Calculated properties

1. cubic TaPtAl in F$\bar{4}$3m: DFT-LDA formation energy per atom -0.66 eV/atom
2. monoclinic K$_{2}$HgBr$_{3}$Cl in Cm: r2SCAN meta-GGA lowest optical-branch frequency at the BZ center (negative for an imaginary mode) 21.31 cm⁻¹, relative permittivity ε$_{r}$ (electronic contribution, averaged over directions) 3.196, long-wavelength refractive index n$_{∞}$ averaged over polarisation directions 1.788
3. orthorhombic In$_{2}$TlAl$_{2}$Sb$_{5}$ in Imm2: r2SCAN+D3(BJ) atomic volume 32.6 Å³ per atom
4. KIn3As2Te2 in P-4m2: DFT (PBEsol) atomic volume 34.9 Å³ per atom
5. orthorhombic V$_{2}$Ni in Fmmm: PET-OMat-S (machine-learned potential) formation energy per atom -0.14 eV/atom
6. RuPtP in F-43m: HSE06 hybrid DFT calculated energy band gap 0.00 eV
7. trigonal TiPdTe$_{4}$ in P$\bar{3}$m1: PBEsol+SOC (remark: doubtful: the average over energy may be far from the value at the Fermi level itself, and can even change the other way) density of states N(E) averaged over approximately E$_{F}$ ± 0.2 eV 0.657 states/eV per atom
8. orthorhombic CaZnSSe in Pmm2: PET-OMat-S (machine-learned potential) Hill-averaged shear modulus G$_{H}$ 7.15 GPa, polycrystalline Young's modulus (Hill) 20.38 GPa, Poisson's ratio (Hill) 0.425, longitudinal sound velocity v$_{l}$ (polycrystalline) 4.081 km/s, polycrystalline transverse sound velocity 1.473 km/s, Debye temperature from elastic constants 165.5 K
9. tetragonal HfTa$_{2}$NbC$_{4}$ in P4/mmm: HSE06 hybrid DFT calculated energy band gap 0.00 eV
10. InGa3As4 in Amm2: r2SCAN meta-GGA cell length a 4.085 Å, b-axis lattice constant 8.178 Å, c-axis lattice parameter 11.57 Å, calculated density 5.359 g/cc, mean nearest-neighbour distance 2.476 Å
11. tetragonal NbTiSb in P4/nmm: DFT (PBEsol) density of states N(E) averaged over approximately E$_{F}$ ± 0.2 eV 0.815 states/eV per atom, elastic tensor component C$_{11}$ 147.6 GPa, elastic tensor component C$_{12}$ 164.5 GPa, elastic tensor component C$_{13}$ 123.7 GPa, elastic tensor component C$_{33}$ 226.8 GPa, elastic tensor component C$_{44}$ 24.26 GPa
12. cubic SrMgGa$_{2}$ in Fm$\bar{3}$m: r2SCAN meta-GGA atomic volume 23.5 Å³ per atom
13. trigonal magnesium orthosilicate in P$\bar{3}$m1, +2.4% uniaxial deformation along [11$\bar{2}$0]: DFT (PBEsol) lowest optical-branch frequency at the BZ center (negative for an imaginary mode) 146.5 cm⁻¹, relative permittivity ε$_{r}$ (electronic contribution, averaged over directions) 2.892, long-wavelength refractive index n$_{∞}$ averaged over polarisation directions 1.700; vs measured: unstrained Mg2SiO4 (olivine): refractive index 1.651 (at 589 nm, mean index)
14. orthorhombic NbHfTaC$_{3}$ in Imm2, lattice parameters set to VHfTaC$_{3}$ values: r2SCAN meta-GGA density of states N(E) averaged over approximately E$_{F}$ ± 0.2 eV 0.263 states/eV per atom, direction-averaged ω$_{p}$ 6.645 eV, (ρλ)_avg over directions 9.650 10⁻¹⁶ Ω m²
15. trigonal RbCaSbCl$_{6}$ in P312: DFT (PBEsol) atomic volume 33.4 Å³ per atom
16. RuCuAl4 in R-3m: MACE-MPA-0 (machine-learned potential) lowest optical-branch frequency at the BZ center (negative for an imaginary mode) 88.34 cm⁻¹